Computed values

N2* → 2 N* on F-precovered Ru(0001) (11.8 F/nm²), supercell area of 1.02 nm² by harmonic transition-state theory on RPBE//rev-vdW-DF2 (remark: the reactant is unbound in this method, so this means little) => log₁₀ of the forward rate constant kf (s⁻¹) at 200 °C -31.8, log₁₀ of the forward rate constant kf (s⁻¹) at 300 °C -24.2, log₁₀ of the forward rate constant kf (s⁻¹) at 400 °C -18.9
bond-breaking step MoCl4* → MoCl3* + chlorine adatom on molybdenum (110) with a preadsorbed NH density of 7.1 nm⁻², supercell area of 1.12 nm² by harmonic transition-state theory on r²SCAN+rVV10//rev-vdW-DF2 (remark: the same calculation in rev-vdW-DF2 missed its lab check on clean surfaces' barriers; the layer rearranges into a higher form than its reference, and a lower one may exist; it may split as it lands; the layer has a lower arrangement that the search missed; the barrier may be far too high, as the path may not begin at the reactant's lowest pose; the search may have missed a lower arrangement of the layer; may be too fast, as any rise to the separated fragments isn't counted) => log₁₀ of the forward rate constant kf (s⁻¹) at 200 °C 8.2, log₁₀ of the forward rate constant kf (s⁻¹) at 300 °C 9.0, log₁₀ of the forward rate constant kf (s⁻¹) at 400 °C 9.6
reaction Rh(C2H4)2(acac)* + O* → Rh(C2H4)2* + CH3C(O)2CHC(CH3)O* on Rh(111), acac: acetylacetonate by harmonic transition-state theory on optB88-vdW//rev-vdW-DF2 (remark: the same calculation in rev-vdW-DF2 missed its lab check on barriers; only an estimate, as no saddle converged) => log10 of the forward reaction rate per site in s⁻¹ at unit coverages and 200 °C -2.2, log10 of the forward reaction rate per site in s⁻¹ at unit coverages and 300 °C 0.7, log10 of the forward reaction rate per site in s⁻¹ at unit coverages and 400 °C 2.7, log10(k_rev/s⁻¹) at 300 °C, per site at unit coverages 6.8
the reaction CO2* → CO* + O* on Ir(111) precovered with 3.9 CH per nm², 1.03 nm² cell by harmonic transition-state theory on rev-vdW-DF2 (remark: this method missed its lab check on clean surfaces' barriers) => log₁₀ of the forward rate constant kf (s⁻¹) at 200 °C 2.8, log₁₀ of the forward rate constant kf (s⁻¹) at 300 °C 4.2, log₁₀ of the forward rate constant kf (s⁻¹) at 400 °C 5.1, log10(k_rev/s⁻¹) at 300 °C, per site at unit coverages 2.9, log₁₀ of the reaction probability per gas-surface collision at 300 °C, without blocking by the layer -8.0